Calculated properties

A C atom (bonded to O and Co, and to O of the surface) of intact adsorbed CoCp(CO)2 on clean surface of InGaZnO₄ in the amorphous phase (surface coverage 0.86 nm⁻²) was studied in HSE06 ΔSCF on r²SCAN+rVV10 geometries (remark: its lab check passed, but had no case like this; one small patch, and a learned potential made the glass; a bond of the surface opens; less sure, as electrons probably drifted into a level that the hole pulls down), where its C 1s core-level binding energy (CLBE, from the surface's pre-adsorption vacuum level, aligned to one measured peak) equals 293.61 eV.
Within r²SCAN on r²SCAN+rVV10 geometries, a C atom (in a molecule with no bond to the surface; bonded to H and 2 C; one of 3 alike) of intact adsorbed pyridine on α-cristobalite SiO2(101) with 2.4 OSiMe3 and 2.4 OH per nm² (coverage 0.61 per nm²) (remark: one of several forms of this termination) is found to have a Q_Bader of C (ground state) of 0.17 e, a Bader charge of C with the core hole (hole charge included) of -1.24 e, a Bader electrons gained by the adsorbate upon core-hole creation (overestimates the charge transfer) of 0.08 and a range (max − min) of C 1s shifts over like atoms in the initial-state approximation of 0.38 eV.